Computed values

Q: What does hybrid DFT (HSE06) give for SnHgCuAgS₄ [#82]?
A: The calculated energy gap is 0.78 eV.

Task: estimate the LAK result for Mo₄V₃ [#139].
Answer: calculated energy gap 0.00 eV